Computed values

At the rev-vdW-DF2 level, cyclo[CH2CH2CH2CH2CH2CH] adsorbed on Si-terminated Mo3Si(110) (remark: this method missed its lab check) shows a formation energy (reference species: CH4(g), H2(g)) of 3.58 eV.
At the PBE0-D3(BJ)//ωB97X-D3(BJ) level, the reaction W(C6H6)2(g) + e⁻ → W(C6H6)⁻(g) + C6H6(g) (remark: not checked against measurements; a ground state's spin is unsure) shows a thermodynamic energy threshold E_thr at 0 K of 3.25 eV.
According to optB88-vdW//rev-vdW-DF2, the reaction Mo(N(CH3)2)4(NH)* → Mo(N(CH3)2)4* + NH* on Mo/N-terminated β-Mo2N(001) (remark: this method puts whole depositions too far uphill) has a reaction energy with each species adsorbed separately of 0.32 eV.
At the r2SCAN level, Ta (Im-3m) (under a constant hydrostatic pressure of 8 GPa, in tension along [100], other stresses relaxed, stress and strain counted from the hydrostatic state) shows a true tensile stress at 15% strain of 15.5 GPa, a true tensile stress at 16.5% strain of 15.8 GPa, a true tensile stress at 17.5% strain of 15.7 GPa, a true tensile stress at 18.1% strain of 15.4 GPa, a true tensile stress at 18.8% strain of 14.9 GPa and a true tensile stress at 20% strain of 14.0 GPa.
According to r2SCAN, a Ti vacancy in a stack of amorphous SiO2 between TiN(001) electrodes with 1.7 more O per nm² (in the electrode's outer plane at interface 1, at a site bonded to 5 N, 8.6×10¹³ per cm²) (remark: one site in one model) has a d_min(N–N) across the vacancy of 3.08 Å.
According to r2SCAN, interstitial O in amorphous Ga-Zn-O with an Ga/Zn atomic ratio of 5/1 (at a site where it rests at charge 0 as a peroxide ion, with O bonded to Ga at 1.89 Å, and O bonded to Ga at 1.93 Å, Ga at 1.96 Å) (remark: a learned potential made the glass; not checked against measurements, and a related check on crystals missed; a single hole may be bound too weakly; one site in one model) has an effective electron–electron correlation energy U of -0.74 eV.
At the r²SCAN+rVV10 level, the reaction Hf(NO3)4 → HfN4O12* (with its ring open) at a full inhibitor layer of acetic acid (bound by AcOH → C2H3O2* + ½ H2; 7.6 per nm²), less one molecule per cell, on clean Ru(0001) surface (1.57 nm² cell) shows a transition-state Bader charge of the reacting Ru atom of 0.25 e, a transition-state Bader charge of the reacting O atom of -0.83 e and a transition-state Bader charge of the reacting N atom of 0.37 e.
According to rev-vdW-DF2, one Zn atom on free-standing pristine monolayer 1H-NbS2 (remark: the same calculation in r2SCAN+rVV10 missed its lab check) has a binding energy at the global-minimum site with respect to the free atom, positive if bound of 1.16 eV, an energy of the transition state for crossing the sheet, with the free atom as zero of 2.09 eV, an energy at the most stable site relative to bulk Zn of -0.06 eV and a relative energy of the pass-through transition state (zero: Zn atom in its bulk) of 3.20 eV.
According to r²SCAN ΔSCF, interstitial O in zinc-blende GaAs (F-43m) (charge 0, atom: As with 1 O at 1.76 Å and 3 Ga at 2.43 to 2.45 Å, 1.8 Å from the defect) (remark: such values missed their lab check; one k-point can split like atoms by about 0.3 eV; r2SCAN's shift here is within 25% of that measured for like bonds) has an As 3d core-level shift (CLS) referenced to the ideal bulk crystal of 0.61 eV, an initial-state As 3d binding-energy shift with respect to the pristine crystal of 0.48 eV and a final-state contribution to the As 3d core-level shift relative to the perfect crystal of 0.13 eV.
At the transition-state theory on ωB97M-V//r²SCAN+rVV10 level, the reaction Ge-H* + Hf(NEtMe)4 → Ge-Hf(NEtMe)3* + HNEtMe (ligand exchange on a hydrogen-ended surface) on Ge(100)-(2×1), with one H on each dimer atom (1.28 nm² cell) (remark: not checked against measurements; a lower path may exist) shows a log10 k_ads→TS (k in s⁻¹) at 100 °C of 4.9, a log10 k_ads→TS (k in s⁻¹) at 200 °C of 6.5, a log10 k_ads→TS (k in s⁻¹) at 300 °C of 7.5 and a log10 k_ads→TS (k in s⁻¹) at 400 °C of 8.2.
At the HSE06 level, aluminum on the titanium site (AlTi) in tetragonal SrTiO3 (charge 0, spin 1/2, about C1 symmetry, nucleus: O with 1 Al at 1.91 Å, 1 Ti at 1.91 Å and 3 Sr at 2.74 to 2.78 Å, 2.62 Å from the atom with the most spin) (remark: this charge is never the stable one; some of the distortion may be the host's own; the sign means little, as η is near 1) shows a nuclear quadrupole coupling constant of ¹⁷O of 1.62 MHz and an EFG asymmetry parameter η of 0.96.
According to r²SCAN+rVV10, a short-circuited Pt(111)/wurtzite Al0.67Sc0.33N(0001)/Pt(111) capacitor (8 cation planes thick, ordered alloy with zigzag chains of the rarer cation, fcc Pt strained to fit the film, abrupt single-domain model, with Si in place of all the outermost cations at its top interface, polarized away from the top interface) (remark: not checked against measurements) has an out-of-plane polarization change ΔP_z from the layered hexagonal phase to the film-center structure at zero field of 107.6 μC/cm2, a D (mid-film) of 108.7 μC/cm2, an ε_zz at the film center (relative to bulk at the same in-plane lattice) of 0.4 % and a bulk value of the average out-of-plane cation–anion polar shift of 0.50 Å.
At the r²SCAN on r²SCAN+rVV10 geometries level, a C atom (bonded to 2 C and N) of intact adsorbed aniline on bare Si(100) in the p(2×2) buckled-dimer reconstruction (coverage 0.85 per nm²) shows an atoms-in-molecules (AIM) charge on C in the ground state of 0.33 e.
According to PBE0-D3(BJ)/SMD//B3LYP-D4 with no outer waters, the aqueous equilibrium [Cu(H2O)6]²⁺ + C2H6O2 ⇌ [Cu(C2H6O2)(H2O)5]²⁺ + H2O (ligand, in any protonation state: ethylene glycol) (remark: the same calculation in ωB97M-V/SMD missed its lab check; the method's mean absolute error on like measurements is 8.8 log units) has a lg K for complex formation at 25 °C of 0.5.
At the harmonic transition-state theory on r²SCAN+rVV10//rev-vdW-DF2 level, the reaction MoO2(acac)* → MoO(acac)* + O* on Mo(111) (acac: acetylacetonate) (remark: the same calculation in rev-vdW-DF2 missed its lab check on barriers) shows a lg(k_fwd/s⁻¹) at 200 °C of 3.6, a lg(k_fwd/s⁻¹) at 300 °C of 5.2, a lg(k_fwd/s⁻¹) at 400 °C of 6.3 and a log10 of the backward rate constant in site⁻¹ s⁻¹ at 300 °C and unit coverages of 4.2.
According to r2SCAN, shear displacement of 1/6[11-2] across the (111) slip plane in Al (Fm-3m) (beside an intrinsic fault, as in twinning) has a magnitude of the slip vector of 1.631 Å.
At the r2SCAN level, an O atom (bonded to 2 In and 1 Ga; 3.75 Å from the defect) at interstitial H (charge -1; as a hydroxyl; nearest metals Ga at 2.5 Å, In at 2.8 Å, Zn at 3.1 Å, Ga at 3.2 Å and Zn at 5.4 Å) in InGaZnO4 (amorphous, low density, 5.24 g/cm³) (remark: such values missed their lab check; a learned potential made the glass; it may ionize in a larger cell; metals trap two of the electrons, and in HSE06 such forms are almost never as stable as charge +1; includes a lasting rearrangement of the glass) shows a ¹⁷O quadrupolar coupling constant C_Q of 4.38 MHz and an EFG asymmetry parameter η of 0.85.
According to DD-r²SCAN, a silicon vacancy (VSi) in alpha-quartz SiO2 (P3_221) (net spin 1 μB at charge -3 and 0 μB at charge -4, in a metastable form at charge -3) (remark: an unsure charge correction; such barriers missed their lab check, and real ones can be far lower) has a classical thermal barrier for electron capture from the 1D configuration-coordinate model, starting charge state -3 of 0.76 eV and a Marcus activation energy for electron capture by the defect in charge state -3 of 0.80 eV.
According to r²SCAN+rVV10, O/W(110) with 14.2 O atoms nm⁻² adsorbed on the originally clean surface (0.85 nm² cell) (remark: this method missed its lab check on level shifts) has an electron work function of 6.47 eV and a change in work function from the unmodified surface of 1.53 eV.
According to HISS + one-dimensional multiphonon theory with HSE06 coupling, a silver interstitial defect (Ag_i) in monoclinic HfO2 (net spin 0 μB at charge +1 and 1 μB at charge 0) (remark: one charge is never the lowest (negative U); from an extrapolated curve; near or past the s-wave limit, so it only shows fast capture; such values missed their lab check badly, and real capture can be far faster) has an electron capture cross section by direct multiphonon emission at 300 K for the defect in charge state +1 of 6.9e-13 cm².
At the ωB97M-V//ωB97X-D3(BJ) level, the gas-phase dissociation GeH(OMe)2⁺ → Ge(OMe)2 + H⁺ (remark: not checked against measurements) shows a 0 K dissociation energy of 7.44 eV.
At the r²SCAN+rVV10 level, the reaction OH(surface) + 1/2 F2(g) → F(surface) + 1/2 O2(g) + 1/2 H2(g) on hydroxylated α-Al2O3(0001) with 15.3 bridging OH/nm², after substitution of 0.7 OH/nm² by F (1.37 nm² cell) (remark: not checked against measurements) shows an integral reaction energy at this coverage, averaged from zero coverage of -1.06 eV.
At the RPBE//rev-vdW-DF2 level, CN(ads) on RhAl(110) with Al/Rh termination (remark: the same calculation in rev-vdW-DF2 missed its lab check) shows an energy of formation from CH4(g), NH3(g) and H2(g) of 2.75 eV.
According to r²SCAN on HSE06 geometries, C on Si's site next to a vacancy of Si in 4H-SiC (P63mc) (4H polytype, charge -1, spin 3/2, on the hexagonal site of Si and the quasi-cubic site of Si, about Cs symmetry, nucleus: Si with 4 C at 1.84 to 1.93 Å, 3.52 Å from the atom with the most spin, mean of 2 alike) (remark: the isotropic part lacks core polarization) has an A_iso(²⁹Si) of 8.52 MHz and a ²⁹Si anisotropic hyperfine parameter b (with A∥ = a + 2b) of -0.33 MHz.
At the PBEsol level, the bcc Mo(110) / Y-terminated C15 Al2Y(111) junction (listed from the bottom up, matched at 23:6 surface cells, strained by up to 1.5%, each crystal's close-packed rows turned from the last one's by 9°) (remark: the same calculation in r2SCAN missed its lab check; an idealized interface) shows a work of adhesion between bottom Mo and top Al2Y of 2.99 J/m².
According to r2SCAN, an extra hydrogen atom in an interstitial position near the Al2O3/SiC(0001) boundary (4H polytype) (4.9 Å into the amorphous Al2O3 from interface 1, the Si face, (0001), of 4H-SiC against Al2O3, bonded to 1 O at charge +1, bonded to 2 Al at charge -1, Fermi level at the VBM of 4H-SiC, against H2 molecules) (remark: one site in one model; its depth differs with its charge; not checked against measurements) has a ΔE_f, charge state -1 of 2.55 eV.
According to PBEsol on rescaled r²SCAN geometries, a freestanding 1.82 nm (110) film of NiAl (Pm-3m) (9 atomic layers, with 8.6 F atoms/nm² adsorbed in an ordered layer on the top face, 300 K, current along [1-10]) (remark: not checked against measurements) has a ballistic Landauer conductance per unit width at μ − E_F = -0.2 eV of 20.6 G₀/nm, a ballistic Landauer conductance per unit width at μ − E_F = -0.1 eV of 19.9 G₀/nm, a ballistic Landauer conductance per unit width at μ − E_F = +0.1 eV of 19.1 G₀/nm and a ballistic Landauer conductance per unit width at μ − E_F = +0.2 eV of 18.6 G₀/nm.
According to r²SCAN on r²SCAN+rVV10 geometries, adsorbed atomic H on bare Cu(111) (coverage 1.14 per nm²) has a Φ_(surface+adsorbate) of 4.84 eV.
According to harmonic transition-state theory on rev-vdW-DF2, the reaction Ti(CH3C(CH2)CH3)(N(CH3)2)2Cl* → Ti(N(CH3)2)2Cl* + CH3C(CH2)CH3* on Al-terminated γ-TiAl(110) (remark: this method missed its lab check on barriers; the program warned about an electronic state) has a lg(k_fwd/s⁻¹) at 200 °C of 8.1, a lg(k_fwd/s⁻¹) at 300 °C of 9.2, a lg(k_fwd/s⁻¹) at 400 °C of 9.9 and a log10 of the backward rate constant in site⁻¹ s⁻¹ at 300 °C and unit coverages of 1.3.
According to ωB97M-V//ωB97X-D3(BJ), the gas-phase dissociation TiCpMe⁺ → TiCp⁺ + CH3 (remark: not checked against measurements) has a 0 K dissociation energy of 2.25 eV.
At the ωB97M-V/SMD//B3LYP-D4 level, the second intermediate in the aqueous cleavage of the Si-O bond of Si(OH)2-O in the ring Si(OH)2O(SiH2O)2 (a cluster model of strained SiO2) by acid hydrolysis with H3O⁺ (3 further explicit waters, etchant at 1 mol/L, associative path; at this point: adduct) shows a Si(central)–O(leaving) Wiberg index of 0.35, an intrinsic atomic orbital (IAO) charge on the Si center of 1.89 e and a q_IAO(leaving O) of -0.86 e.
According to rev-vdW-DF2, an ordered monolayer of the amine C6H7N (R-NH2 → RNH2*, R = phenyl) on adsorbate-free anatase TiO2(101) (3.45 molecules per nm², 2 per cell) (remark: not checked against measurements) has a grafting energy per molecule from the vapour onto the ungrafted surface (favourable when negative) of -1.35 eV and a grafting energy per unit area from the vapour onto the ungrafted surface (negative = favourable) of -4.6 eV/nm².